Calculated properties

Crystal	System	Theory	Remark	Valence band maximum below the vacuum level [eV]
SnS₂	free-standing 2D crystal, double layer, interlayer rotation 180°, S over a subsurface S site	optB88-vdW	-	6.92
ordered In₀.₅Ga₀.₅S	free-standing 2D crystal, bilayer, 180° twist, S on top of S	r2SCAN+D4	doubtful	6.10
SnSb2Te4	sheet	DFT-LDA	-	5.20
PtSe₂	free-standing 2D crystal	PBE+D3(BJ)	-	5.65
CoCl₂	free-standing 2D crystal	r2SCAN meta-GGA	-	6.72
SnSSe	free-standing 2D crystal	revPBE+D3	doubtful	6.54
GeC	free-standing 2D crystal, two monolayers in the same orientation, carbon above carbon	GGA-PBE	-	4.69
InGaSSe	sheet, two layers, parallel, Se over a hollow	RPBE+D3	doubtful	6.24
BN	free-standing 2D crystal, double layer, interlayer rotation 180°, N at the B top site	PBE+D2	-	5.87
InS	free-standing 2D crystal, double layer, interlayer rotation 180°, S at the In top site	DFT-LDA	-	6.30
GaSe	sheet	r2SCAN+D4	-	6.14
BiSbSe₂Te	free-standing 2D crystal, parallel bilayer, Se-on-Bi stacking	r2SCAN+D3(BJ)	doubtful	5.69
MoSeTe	sheet	HSE06 hybrid DFT	doubtful	5.12
LaLuGeI₂	free-standing 2D crystal, parallel bilayer, I-on-Lu stacking	PBEsol+D3(BJ)	doubtful: the smearing may have much effect on the result	4.44
CdBr₂	free-standing 2D crystal, double layer, interlayer rotation 180°, Br over a subsurface Br site	PBE+D3(BJ)	-	7.19
SiSSe	sheet, two layers, turned 180°, Se over Se	LDA+SOC	doubtful	6.00